DFT (r2SCAN) run on Pt5SiSb in P4/mmm finished: atomic volume = 16.1 Å³ per atom
AFQMC on cohesion (with the RPA's size correction) run on PbMgO3 in R-3 finished: AFQMC atomization energy per atom = 4.49 eV atom⁻¹, correlation fraction of the cohesive energy (E_coh^corr/E_coh) = 48.3 %